Computed values

Cu2 Fe1 Pd1 (I$\bar{4}$m2), UUD spin structure | DFT-PBEsol | density of electronic states g(E) within roughly 0.4 eV on either side of the Fermi level: 0.826 states/eV per atom | spin polarization ratio near the Fermi energy: -19.85 % | largest single-site spin moment (m$_{max}$): 2.930 μ_B | total energy with respect to the ferromagnetically initialised state: 62.15 meV per Fe atom
S7 Te1 W3 Zr1 (P3m1), at p = 4 GPa | TM (remark: doubtful: the average over energy may be far from the value at the Fermi level itself, and can even change the other way) | density of electronic states g(E) within roughly 0.4 eV on either side of the Fermi level: 0.156 states/eV per atom